Crystal & Symmetry & Functional & Result \\
\hline
ilmenite SnTiO₃ & - & perturbation theory (r²SCAN+U) & electronic permittivity, as AMSET was given it 5.6 \\
ScTe₄ & P4/mcc & the Boltzmann equation for a metal (on r²SCAN's electron-phonon coupling, with PBEsol's spin-orbit correction) & mean free path of electrons at 300 K in r2SCAN, with any correction for spin-orbit coupling 3.6 nm; phonon-limited resistivity at 300 K in r2SCAN, with any correction for spin-orbit coupling 93.05 μΩ cm; resistivity at 300 K of a square wire 8 nm wide in r2SCAN, with any correction for spin-orbit coupling 84.4 μΩ cm; Drude lifetime of the electrons at 300 K in r2SCAN, with any correction for spin-orbit coupling 6.4 fs; ratio of the highest to the lowest resistivity by direction 24.89; phonon-limited resistivity at 300 K along the best direction 63.28 μΩ cm \\